{"compound": "Cl on O's site in a stack of amorphous HfO2 between TiN(001) electrodes", "system": "2.4 Å from the outermost atomic plane of the electrode at interface 1, coordinated by 2 Hf and 1 Ti, 8.6×10¹³ cm⁻²", "method": "DFT (r2SCAN)", "remark": "one site in one model; includes a wider rearrangement of the stack; not checked against measurements", "E_f(E_F,electrode) relative to molecular Cl2 and molecular O2 [eV]": 4.62}